Calculated properties

With B2GP-PLYP-D3(BJ)//ωB97X-D3(BJ), we obtain for the gas-phase dissociative electron attachment e⁻ + Sc(OH)(OiPr)2 → Sc(OH)(OiPr) + OiPr⁻ (remark: not checked against measurements) a minimum energy thermochemically required for the reaction at 0 K of 3.28 eV. Calculations on the gas-phase dissociative electron attachment e⁻ + CoCp(NCMe) → Co(NCMe) + Cp⁻ (NCMe: acetonitrile) with PBE0-D3(BJ)//ωB97X-D3(BJ) (remark: not checked against measurements; a ground state's spin is unsure) yield a minimum energy thermochemically required for the reaction at 0 K of 2.05 eV. With CCSD(T)//ωB97X-D3(BJ), we obtain for the gas-phase dissociative ionization e⁻ + In(MeCp)Me → In(MeCp) + CH3⁺ + 2 e⁻ (remark: not checked against measurements) a minimum energy thermochemically required for the reaction at 0 K of 9.99 eV. Calculations on the gas-phase dissociative ionization e⁻ + YCl3(thf) → YCl3 + THF⁺ + 2 e⁻ (thf: tetrahydrofuran) with ωB97M-V//ωB97X-D3(BJ) (remark: not checked against measurements) yield a minimum energy thermochemically required for the reaction at 0 K of 10.82 eV. Calculations on the gas-phase dissociative ionization e⁻ + Pt(C2Me2)(CO)2 → Pt(C2Me2)(CO) + CO⁺ + 2 e⁻ (C2Me2: 2-butyne) with r2SCAN-D4//ωB97X-D3(BJ) (remark: not checked against measurements) yield a minimum energy thermochemically required for the reaction at 0 K of 15.45 eV. With PBE0-D3(BJ)//ωB97X-D3(BJ), we obtain for the gas-phase dissociative ionization e⁻ + AsMe2(OtBu) → AsMe(OtBu) + CH3⁺ + 2 e⁻ (remark: not checked against measurements) a minimum energy thermochemically required for the reaction at 0 K of 12.62 eV. Calculations on the gas-phase ion-pair formation e⁻ + TaCl4(OMe) → TaCl4⁻ + OCH3⁺ (rearranged) + e⁻ with CCSD(T)//ωB97X-D3(BJ) (remark: not checked against measurements; a ground state's spin is unsure) yield a minimum energy thermochemically required for the reaction at 0 K of 9.50 eV. With B2GP-PLYP-D3(BJ)//ωB97X-D3(BJ), we obtain for the gas-phase ion-pair formation e⁻ + MoCl5(NiPr2) → MoCl4(NiPr2)⁺ + Cl⁻ + e⁻ (remark: not checked against measurements) a minimum energy thermochemically required for the reaction at 0 K of 5.04 eV. With CCSD(T)//ωB97X-D3(BJ), we obtain for the gas-phase dissociative ionization e⁻ + RhCp(N2) → Rh(N2)⁺ + Cp + 2 e⁻ (remark: not checked against measurements; a large triples correction; a ground state's spin is unsure) a minimum energy thermochemically required for the reaction at 0 K of 10.66 eV. Calculations on the gas-phase dissociative electron attachment e⁻ + GaCl2(hmds) → GaCl2⁻ + hmds (hmds: bis(trimethylsilyl)amido) with PBE0-D3(BJ)//ωB97X-D3(BJ) (remark: not checked against measurements) yield a minimum energy thermochemically required for the reaction at 0 K of 0.84 eV. Calculations on the gas-phase dissociative ionization e⁻ + MgPhCl → MgPh + Cl⁺ + 2 e⁻ with PBE0-D3(BJ)//ωB97X-D3(BJ) (remark: not checked against measurements) yield a minimum energy thermochemically required for the reaction at 0 K of 17.66 eV. Calculations on the gas-phase dissociative ionization e⁻ + Pt(MeCp)Me2(NH2) → Pt(MeCp)Me(NH2)⁺ + CH3 + 2 e⁻ with r2SCAN-D4//ωB97X-D3(BJ) (remark: not checked against measurements) yield a minimum energy thermochemically required for the reaction at 0 K of 7.83 eV.